DFT results

Compound, Symmetry, Case, measured, Method, Onset of strong absorption (10 per μm) [eV], Reflectance at 589 nm [%], Refractive index at 589 nm, Extinction coefficient at 589 nm, Refractive index at 193 nm, Extinction coefficient at 193 nm
α-PbO2-type SnO2, Pbcn, "-4.5% biaxial strain in the (100) plane, other dimensions held", "unstrained SnO2 (rutile, P42/mnm): refractive index = 2.006", r²SCAN, 4.852, 10.66, 1.969, 0.000, 2.206, 0.352
Al2ScLaO6, P-3m1, +0.5% uniaxial strain along [11-20], -, r²SCAN, 5.056, 11.26, 2.010, 0.000, 2.238, 0.546